Simulation summary

PBE0-D3(BJ)//ωB97X-D3(BJ) run on gaseous BHCl, name: chlorohydridoboron finished: adiabatic ionization energy = 7.71 eV
B2GP-PLYP-D3(BJ)//ωB97X-D3(BJ) run on gaseous FeF2(CO)2, name: dicarbonyldifluoroiron (remark: not checked against measurements; a ground state's spin is unsure) finished: adiabatic ionization energy = 9.17 eV, electron affinity E(optimized neutral) − E(optimized anion) = 1.60 eV, first VDE of the corresponding monoanion = 2.45 eV
ωB97M-V//ωB97X-D3(BJ) run on gaseous CH3CH2CHNH2 (remark: not checked against measurements) finished: adiabatic ionization energy = 5.50 eV
B2GP-PLYP-D3(BJ)//ωB97X-D3(BJ) run on gaseous BMe2(NH2), name: aminodimethylborane (remark: not checked against measurements) finished: adiabatic ionization energy = 9.67 eV
B2GP-PLYP-D3(BJ)//ωB97X-D3(BJ) run on gaseous PH2(tBu), name: (tert-butyl)phosphine (remark: not checked against measurements) finished: adiabatic ionization energy = 8.46 eV
B2GP-PLYP-D3(BJ)//ωB97X-D3(BJ) run on gaseous BMeF2, name: difluoro(methyl)borane (remark: a structure keeps a stray imaginary mode) finished: adiabatic ionization energy = 11.72 eV
ωB97M-V//ωB97X-D3(BJ) run on gaseous Fe(CO)2(OH2), name: aquadicarbonyliron (remark: not checked against measurements; spin-contaminated) finished: adiabatic ionization energy = 5.75 eV
B2GP-PLYP-D3(BJ)//ωB97X-D3(BJ) run on gaseous BBrI, name: bromoiodoboron finished: adiabatic ionization energy = 6.87 eV
CCSD(T)//ωB97X-D3(BJ) run on gaseous GaHCl2, name: dichlorohydridogallium (remark: not checked against measurements) finished: adiabatic ionization energy = 11.05 eV, EA_v = 0.13 eV, electron affinity E(optimized neutral) − E(optimized anion) = 1.24 eV, first VDE of the corresponding monoanion = 2.47 eV
ωB97M-V//ωB97X-D3(BJ) run on gaseous TiHCl2, name: dichlorohydridotitanium (remark: not checked against measurements; a ground state's spin is unsure) finished: adiabatic ionization energy = 8.83 eV
ωB97M-V//ωB97X-D3(BJ) run on gaseous NClBr2, name: dibromochloroamine (remark: not checked against measurements) finished: adiabatic ionization energy = 9.15 eV, EA_v = 1.38 eV, electron affinity E(optimized neutral) − E(optimized anion) = 2.46 eV
ωB97M-V//ωB97X-D3(BJ) run on gaseous SiHSiH (remark: not checked against measurements) finished: adiabatic ionization energy = 8.03 eV